Simulation summary

compound & symmetry & system & method & remark & result \\
\hline
SiH4_ad on the Si termination of tetragonal MoSi2(112) already bearing Mo adatoms at an areal density of 19.4 nm⁻² & - & 1.24 nm² surface supercell & RPBE//rev-vdW-DF2 & the same calculation in rev-vdW-DF2 missed its lab check on clean surfaces; the surface itself rearranges; it may split as it lands; it binds differently on the clean surface & weakening of adsorption relative to the clean surface (positive if weaker) -2.09 eV \\
gas-phase dissociative electron attachment e⁻ + BH2(OEt) → BH2 + OEt⁻ & - & - & r²SCAN-D4//ωB97X-D3(BJ) & not checked against measurements & thermodynamic threshold energy at 0 K 4.16 eV \\
diamond-cubic Ge & #227 & H_Ge & r2SCAN & - & number of unpaired electrons (q = -1) 0.0; number of unpaired electrons (q = -2) 1; number of unpaired electrons (q = -3) 0.0 \\
amorphous SiO2 film surface with an areal OH density of 4.1/nm² & - & reaction O-H* + Ru(dmpd)2 → O-Ru(dmpd)* + Hdmpd (Ru(dmpd)2 = bis(2,4-dimethylpentadienyl)ruthenium) at a full inhibitor layer of acetic acid (bound by AcOH + OH* → C2H3O2* + H2O; 3.4 per nm²), lateral cell area 1.45 nm², under 10 Pa of gas & transition-state theory on rev-vdW-DF2//r²SCAN+rVV10 & not checked against measurements; from a constrained structure, not a true saddle; one patch of a glass that a learned potential made; the slab has a lower form; with estimated vibrations & log10 of the net rate per site in s⁻¹ at 150 °C, ignoring competing reactions -12.6; log10 of the net rate per site in s⁻¹ at 250 °C, ignoring competing reactions -10.5; log10 of the net rate per site in s⁻¹ at 350 °C, ignoring competing reactions -9.1 \\
amorphous InGaZnO4 of low density (5.53 g/cm³) & - & O atom (bonded to 1 In and 2 Zn; to 2 In and 2 Zn without the defect; 2.94 Å from the defect) at an O vacancy holding one H (charge -1; as H on metal; the missing O was bonded to 1 In, 1 Ga and 2 Zn; nearest metals Zn at 1.9 Å, Ga at 1.9 Å, In at 2.3 Å, Zn at 2.4 Å and Ga at 3.5 Å) & HSE06 on r²SCAN geometries & such values missed their lab check; a learned potential made the glass; it may ionize in a larger cell; metals trap two of the electrons, and in HSE06 such forms are almost never as stable as charge +1 & oxygen-17 quadrupolar coupling C_Q 5.40 MHz \\
P42/nmc-phase HfO2 whose cation sites are 9.38% Pb and whose O sites are 4.69% vacant, the vacancies compensating the dopant & - & stress-free, Hf29Pb3O61 SQS supercell, one configuration & r2SCAN & not checked against measurements; the tetragonal cell is distorted, and is tetragonal only on average & min(apc, bpc, cpc) 5.110 Å; second-longest pseudocubic lattice parameter 5.118 Å; maximum pseudocubic lattice parameter 5.183 Å \\
star-C4 adsorbed on Si-terminated PtSi(011) (axes b < a < c) & - & star-C4: three bare carbon atoms around a fourth & RPBE//rev-vdW-DF2 & the same calculation in rev-vdW-DF2 missed its lab check; the surface itself rearranges & E_form using CH4 gas and H2 gas as references 11.82 eV \\
fcc Ir & - & N_i diffusion, path: the lowest for long-range travel & RPBE & - & diffusion barrier 2.03 eV \\
Al & #225 & [010]-oriented step edge on the (100) face, average over 8-fold coordinated Al atoms (neighbors within 3.41 Å) on the stepped (401) surface with 8.0 Å wide terraces and unreconstructed single-layer steps & PBEsol & - & outward relaxation perpendicular to the vicinal surface relative to the bulk-terminated position 0.01 Å; mean bond strain with respect to the bulk crystal 0.0 % \\
clean (110) surface of rutile-phase TiO2 following HF adsorption to a coverage of 2.6 molecules/nm² & - & surface unit cell of 1.15 nm² & r²SCAN+rVV10 & a rebuilt layer, which a real surface needn't reach; sensitive to the slab's thickness & VBM of the upper half of the slab vs. vacuum -7.78 eV; lowest unoccupied state in the upper half of the slab, referenced to the vacuum level -5.22 eV \\
polar orthorhombic ZrO2 (space group 29) with a cation-site Si fraction of 6.25% & - & (001) film, -3% biaxial strain, one Zr30Si2O64 SQS & r²SCAN+rVV10 & not checked against measurements & orientationally averaged static dielectric constant, clamped cell 23.4; static dielectric constant normal to the film at fixed strain 27.4; ⟨ε∞⟩ 4.99; εaa(0) at fixed strain, a being the long axis 20.0; ε22^S (static) 22.8; polar-axis (c) static dielectric constant, strain-clamped 27.4 \\
intermediate of the gas-phase ligand exchange Pt(acac)2 + SiH2Cl2 → Pt(acac)Cl + SiH2ClOC(CH3)(CHC(CH3)(O)) & - & singlet, with both the old and the new bonds; acac: acetylacetonate & PW6B95-D3(BJ)//ωB97X-D3(BJ) & not checked against measurements & H(298 K) − ΣH(free reactants, 298 K) 33.7 kJ/mol \\